Calculated properties

Formula & Space group & Method & Electrical resistivity at 300 K [uOhm cm] \\
\hline
BaScCu2Ge2 & P-3m1 & PBEsol & 32.4 \\
SrMo2Si2C & P4/mmm & PBEsol & 33.5 \\